Simulation summary

RPBE run on Hf2N2S (P63/mmc) finished: elastic modulus C33 = 257.6 GPa, elastic modulus C44 = 69.05 GPa, Voigt-Reuss-Hill Poisson ratio ν_VRH = 0.316, longitudinal sound velocity v_l (polycrystalline) = 5.217 km/s, S-wave velocity of the polycrystalline material = 2.706 km/s, θ_D from the mean sound velocity = 368.6 K
DFT (LDA) run on AgCuCl2 (P3m1), lattice fixed to that of AgCuBr2 finished: elastic modulus C33 = 56.51 GPa, elastic modulus C44 = 8.65 GPa